Calculated properties

Formula  Symmetry  Case  Theory  Remark  Result  lab value
cubic Cu₃Ge₂Si₃P₆  I4̄3m  -  r²SCAN  -  density 4.22 g/cm³; energy above competing phases 74 meV/atom; cohesive energy 3.98 eV/atom  -
Mn3Al5  I4/mmm  -  phonons alone in PBEsol, with the spins held in order, at 300 K  -  phonon-limited resistivity at 300 K 22.12 μΩ cm; phonon-limited mean free path of electrons at 300 K 12.9 nm  -
rhombohedral AlRhRu₃TiZrSi  R3m  temperature: 300  HSE  -  lattice thermal conductivity in its best direction at 300 K by the Boltzmann equation in HSE06 18.77 W/(m K); mean lattice thermal conductivity with one isotope of each element at 300 K by the Boltzmann equation in HSE06 20.06 W/(m K); share of the heat-carrying phonons' scattering that is by four-phonon collisions at 300 K by the Boltzmann equation in HSE06 3.0 %; free path beyond which half of the heat is carried at 300 K by the Boltzmann equation in HSE06 40.2 nm; lattice thermal conductivity along a at 300 K by the Boltzmann equation in HSE06 18.07 W/(m K); lattice thermal conductivity along b at 300 K by the Boltzmann equation in HSE06 18.07 W/(m K)  -
rhombohedral Rh₂GaFeO₆  R3  -  r2SCAN+U  -  energy of formation -1.40 eV/atom  -
hexagonal HgGe₄Si₃O₁₂  P6₃  -  HSE  -  calculated band gap 4.77 eV  -
monoclinic Sr₂Te₅Cl₂  P2₁/c  -  r2SCAN, from the optical spectrum  -  plasma energy of the free electrons 5.56 eV  -
hexagonal MoTe  P6₃/m  -  r²SCAN  -  density 6.37 g/cm³; energy above competing phases -12 meV/atom; cohesive energy 4.23 eV/atom; states at Fermi level 0.34 per eV per atom  -
hexagonal Bi₄Hf₃CsSb  P6/mmm  -  phonons alone in PBEsol, at 300 K, with spin-orbit coupling  -  phonon-limited resistivity at 300 K, with spin-orbit coupling 44.33 μΩ cm; mean free path of electrons at 300 K, with spin-orbit coupling 5.1 nm  -
monoclinic GaIn₅Ni₃Li₆O₁₅  C2/c  -  r²SCAN  -  energy of formation -1.80 eV/atom  -
orthorhombic Bi₆Nd₁₄O₁₅  Amm2  -  r2SCAN+rVV10  -  volume 21.8 Å³/atom  -
monoclinic Pt₂FeSbO₈  P2  -  Boltzmann equation in the hybrid HSE06  without scattering by spins  ratio of the best direction's lattice thermal conductivity to the worst's at 300 K by the Boltzmann equation in HSE06 1.18; lattice thermal conductivity in its worst direction at 300 K by the Boltzmann equation in HSE06 32.65 W/(m K); mean lattice thermal conductivity in HSE06 at 300 K 36.1 W/(m K)  -
orthorhombic Sn₂HgAs₂  Pnnm  -  r2SCANh  -  calculated band gap 0.29 eV  -
tetragonal Hf₃Sr₄O₁₀  I4/mmm  -  r2SCAN+rVV10  -  net moment 0.00 μB/atom  -
Ca2MoO5  C2  -  HSE  -  calculated band gap 4.55 eV  -
rhombohedral CeSbNTe₂  R3̄m  -  r²SCAN  -  energy of formation -0.89 eV/atom  -
orthorhombic CuYO₂  Pnnm  -  r2SCAN+U  -  calculated least direct gap 2.81 eV  -
orthorhombic Sb₂SiO₅  Cmc2₁  -  r2SCANh  -  calculated band gap 4.38 eV  -
tetragonal ordered Ga₀.₅Al₀.₅Sb  I4̄2d  -  r2SCAN+rVV10  -  volume 28.8 Å³/atom  -
Cu2TiTe3  Imm2  -  r2SCAN+rVV10  -  energy of formation -0.40 eV/atom  -
rhombohedral Sc₂La₂Sb₃Te  R3̄m  -  r²SCAN  -  shear modulus 34 GPa; Young's modulus 86 GPa  -
cubic HgSi₃C₃  Pm3̄n  -  r²SCAN  -  energy of formation 0.23 eV/atom  -
double perovskite bismuth nickel manganese oxide  P2₁/c  -  r2SCAN+U  -  largest atomic moment 2.73 μB; magnetisation 0.50 T; lead of parallel spins over the best other order 17.6 meV per magnetic atom  Bi2NiMnO6 (monoclinic double perovskite, C2): saturation moment per atom 0.41 μB (ceramic, 5 K, magnetic hysteresis loop)
Ti2VAl5B16  P6/mmm  -  r²SCAN  -  energy of formation -0.40 eV/atom  -
monoclinic Nb₂TiC₃  C2/m  -  r²SCAN  -  shear modulus 212 GPa; Young's modulus 514 GPa  -
Sr2LaO3  Immm  -  r²SCAN  -  net moment 0.00 μB/atom  -
rhombohedral AuSiAs  R3m  -  HSE06+D3  -  net moment 0.00 μB/atom  -
tetragonal AlMoP  P4/nmm  -  r²SCAN  -  density 6.09 g/cm³; energy above competing phases 94 meV/atom; cohesive energy 4.71 eV/atom; states at Fermi level 0.06 per eV per atom  -
orthorhombic WTaCsO₆  Ima2  -  HSE  -  calculated least direct gap 4.80 eV; calculated band gap with spin-orbit coupling 4.46 eV  WTaCsO6 (defect pyrochlore, Fd-3m): optical gap 3.8 eV (powder, undoped)
Hf4WMoTe4  Cmmm  (010) surface  r2SCAN+rVV10  -  surface energy 0.25 J/m2  -
orthorhombic NiGeO₃  Pbca  (010) facet  r2SCAN+U  -  surface energy 1.09 J/m2  -
rhombohedral Ti₂LuLiO₆  R3  -  HSE  -  calculated band gap 5.34 eV  -
rhombohedral TiFeBiCaO₆  R3  -  r2SCAN+U  -  bulk modulus 144 GPa  -